Computed values

r2SCAN+U run on perovskite-type CdVO3 finished: heat of formation = -2.02 eV/atom